DFT results

Task: estimate the r2SCAN+rVV10 result for a-Hf₀.₄₁Ta₀.₃₇Ge₀.₂₂O₂.₁₉ (remark: a learned potential made the glass).
Answer: mass density 7.494 g/cm³, Young modulus 103 GPa, mean coordination of the cations 5.61, mean bond distance 1.998 Å and formation energy E_f -3.01 eV per atom

Q: What does r2SCAN+rVV10 give for amorphous La60Si40 oxynitride with 47% N (remark: a learned potential made the glass)?
A: The mass density is 5.318 g/cm³, the Young modulus is 94.9 GPa, the mean coordination of the cations is 5.60, the mean bond distance is 2.299 Å and the formation energy E_f is -2.52 eV per atom.

Task: estimate the r2SCAN+rVV10 result for amorphous In34Al26Mg24Zn16 oxide (remark: a learned potential made the glass).
Answer: mass density 4.965 g/cm³, Young modulus 120 GPa, mean coordination of the cations 4.88, mean bond distance 2.017 Å and formation energy E_f -2.37 eV per atom

Q: What does r2SCAN+rVV10 give for a-Si₀.₅Y₀.₂₃P₀.₂₁Ba₀.₀₆O₁.₉₃ (remark: a learned potential made the glass)?
A: The mass density is 3.247 g/cm³, the Young modulus is 67.5 GPa, the mean coordination of the cations is 4.78, the mean bond distance is 1.931 Å and the formation energy E_f is -3.09 eV per atom.

Q: What does r2SCAN+rVV10 give for amorphous Ge18Ag7Te75 (remark: a learned potential made the glass)?
A: The mass density is 5.890 g/cm³, the Young modulus is 23.5 GPa, the mean coordination number ⟨r⟩ is 2.94, the mean bond distance is 2.799 Å and the formation energy E_f is 0.0731 eV per atom.

Q: What does r2SCAN+rVV10 give for a-S₀.₃₅Ge₀.₂₉Se₀.₂₈As₀.₀₈ (remark: a learned potential made the glass)?
A: The mass density is 3.496 g/cm³, the Young modulus is 16.5 GPa, the mean coordination number ⟨r⟩ is 2.66, the mean bond distance is 2.316 Å and the formation energy E_f is -0.215 eV per atom.

Q: What does r2SCAN give for Co₀.₅Fe₀.₂₁Zr₀.₁₇Nb₀.₁₂ amorphous alloy (remark: a learned potential made the glass)?
A: The mass density is 8.147 g/cm³, the mean coordination number ⟨r⟩ is 12.4, the mean bond distance is 2.703 Å and the formation energy E_f is 0.0107 eV per atom.

Q: What does r2SCAN+rVV10 give for a-Sn₀.₇In₀.₃Ox (remark: a learned potential made the glass)?
A: The mass density is 6.598 g/cm³, the Young modulus is 122 GPa, the mean coordination of the cations is 5.76, the mean bond distance is 2.090 Å and the formation energy E_f is -1.75 eV per atom.

Q: What does r2SCAN+rVV10 give for amorphous Si74Mg21Ge5 oxide (remark: a learned potential made the glass)?
A: The mass density is 2.504 g/cm³, the Young modulus is 69.9 GPa, the mean coordination of the cations is 4.13, the mean bond distance is 1.724 Å and the formation energy E_f is -2.89 eV per atom.

Task: estimate the r2SCAN result for amorphous Co76B24 (remark: a learned potential made the glass).
Answer: mass density 8.295 g/cm³, mean coordination number ⟨r⟩ 12.2, mean bond distance 2.382 Å and formation energy E_f 0.0155 eV per atom

Q: What does r2SCAN+rVV10 give for a-Se₀.₄₄As₀.₃₁Ge₀.₂₅ (remark: a learned potential made the glass)?
A: The mass density is 4.465 g/cm³, the Young modulus is 21.3 GPa, the mean coordination number ⟨r⟩ is 2.80, the mean bond distance is 2.429 Å and the formation energy E_f is -0.0770 eV per atom.

Task: estimate the r2SCAN+rVV10 result for a-Ta₀.₇₃Al₀.₂₁W₀.₀₆O₂.₃₂ (remark: a learned potential made the glass).
Answer: mass density 6.716 g/cm³, Young modulus 90.4 GPa, mean coordination of the cations 5.36, mean bond distance 1.926 Å and formation energy E_f -2.99 eV per atom